Computed values

According to r2SCAN+U, VSiO(PO4)2 in P-1 has a density of 2.62 g cm⁻³ and an energy above the lowest-energy combination of other phases of 43 meV per atom.
At the r2SCAN+D4 level, Ta$_2$AgF$_{12}$ in P$\bar{1}$, triclinic shows a density of 5.35 g cm⁻³ and an energy above the lowest-energy combination of other phases of -12 meV per atom.
According to GGA-PBEsol, Zr10Ir3Bi3O2 in P-62m has a density of 10.80 g cm⁻³, an energy above the lowest-energy combination of other phases of 117 meV per atom and a DOS at E$_F$ of 0.61 per eV per atom.
At the r²SCAN level, Ga$_6$Ca$_5$O$_{14}$ in Cmc2$_1$, orthorhombic shows a density of 4.13 g cm⁻³, an energy above the lowest-energy combination of other phases of 2 meV per atom and a cohesive energy per atom of 5.28 eV atom⁻¹.
At the r2SCAN+rVV10 level, CaY2HfSe6 in Pmn21 shows a density of 6.12 g cm⁻³, an energy above the lowest-energy combination of other phases of 82 meV per atom and a cohesive energy per atom of 5.33 eV atom⁻¹.
According to r²SCAN, LuCeLaPN$_5$ in Fmmm, orthorhombic has a density of 8.05 g cm⁻³, an energy above the lowest-energy combination of other phases of -11 meV per atom and a cohesive energy per atom of 5.99 eV atom⁻¹.
According to r2SCAN+U, WY$_3$O$_7$ in Cmcm, orthorhombic has a density of 6.50 g cm⁻³ and an energy above the lowest-energy combination of other phases of 15 meV per atom.
At the r²SCAN level, Tl$_2$Zr$_2$N in P$\bar{3}$m1, trigonal shows a density of 10.40 g cm⁻³, a cohesive energy per atom of 4.81 eV atom⁻¹ and a DOS at E$_F$ of 0.593 per eV per atom.
According to r²SCAN, Zr$_2$PdTe$_4$ in C2/m, monoclinic has a density of 7.07 g cm⁻³, an energy above the lowest-energy combination of other phases of 66 meV per atom, a cohesive energy per atom of 4.42 eV atom⁻¹ and a DOS at E$_F$ of 0.26 per eV per atom.
According to r2SCAN+rVV10, HgTe2 in Pnnm has a density of 7.72 g cm⁻³, an energy above the lowest-energy combination of other phases of 133 meV per atom, a cohesive energy per atom of 1.89 eV atom⁻¹ and a DOS at E$_F$ of 0.25 per eV per atom.
At the r2SCAN+rVV10 level, W$_2$ThLa$_5$O$_{13}$Cl$_5$ in P$\bar{1}$, triclinic shows a density of 6.88 g cm⁻³ and a cohesive energy per atom of 6.68 eV atom⁻¹.
At the r²SCAN level, Zr2TaN3 in I4/mmm shows a density of 9.72 g cm⁻³, an energy above the lowest-energy combination of other phases of 150 meV per atom, a cohesive energy per atom of 7.22 eV atom⁻¹ and a DOS at E$_F$ of 0.35 per eV per atom.